With LDA, we obtain for AgF$_2$H in P6$_3$/mmc, hexagonal (+4.5% [1$\bar{1}$00]/[0001] shear strain) a calculated minimum direct band gap of 1.277 eV.